Computed values

Crystal	Symmetry	Method	Result
Mg$_2$HgCdS$_4$	I$\bar{4}$2m, tetragonal	HSE06	mean atomic volume 24 Å³/atom
(001)-oriented Cu$_2$BeGeS$_4$ surface	I$\bar{4}$2m, tetragonal	r2SCAN	ionization potential 4.7 eV
(11$\bar{1}$)-oriented Ge$_2$MoO$_6$ surface	C2/c, monoclinic	r²SCAN+U	surface formation energy 0.6 J m-2
AgC$_{12}$As$_4$N$_{12}$F$_{31}$	P1, triclinic	HSE06+D3	calculated min. direct gap 3.15 eV; density ρ 2.62 g/cm³
Cs$_4$Nb$_{20}$S$_{41}$	R3m, rhombohedral	r²SCAN+rVV10	formation enthalpy -1.3 eV per atom
Cu$_3$WO$_6$	Pa$\bar{3}$, cubic	r2SCAN	max. atomic moment 0.61 μB; spontaneous magnetization 0.00 T; ferromagnetic stabilization energy relative to the lowest competing magnetic order -23 meV per magnetic atom
Co15Ge4Si26	C2/m	r2SCAN	mean atomic volume 13 Å³/atom
HfN2	I4/mcm	r2SCAN	density ρ 11.74 g/cm³; energy relative to the most stable decomposition products 495 meV/atom; cohesive energy E$_c$ 6.28 eV per atom; electronic DOS g(E$_F$) 0.11 per eV per atom
Ga2Ge2O7	C2/m	PBEsol	net spin moment 0.0 μB per atom
Cr3Ta9S16	P-3m1	r2SCAN	mean atomic volume 17 Å³/atom
Rb$_3$Na(TeO$_3$)$_2$	P$\bar{3}$, trigonal	r²SCAN+rVV10	splitting between the lowest and next conduction bands at the conduction band minimum 1.15 eV; minimum energy spacing between the highest and second-highest valence bands near the band edge 0.25 eV; smallest principal effective mass of holes 1.11 m0; m$_h$* along the heaviest direction 3.56 m0; splitting between the spin-up and spin-down valence band maxima 0.00 eV; energy separation between the highest and second-highest valence bands at the VBM k-point 0.44 eV
Na$_4$GeNb$_2$TeO$_{12}$	C2, monoclinic	r2SCAN	density ρ 4.19 g/cm³; cohesive energy E$_c$ 4.99 eV per atom
(11$\bar{2}$0)-oriented Au$_2$InBi$_2$ surface	P6$_3$/mmc, hexagonal	r²SCAN+rVV10	surface formation energy 0.6 J m-2
V$_2$Ru	I4/mmm, tetragonal	r2SCAN	formation enthalpy -0.4 eV per atom
V$_2$Si$_4$O$_{13}$	C2, monoclinic	r²SCAN+U	bulk modulus B 31 GPa
MnCo3Si6	P-3m1	r2SCAN	density ρ 5.71 g/cm³; energy relative to the most stable decomposition products 43 meV/atom; cohesive energy E$_c$ 4.91 eV per atom; electronic DOS g(E$_F$) 0.29 per eV per atom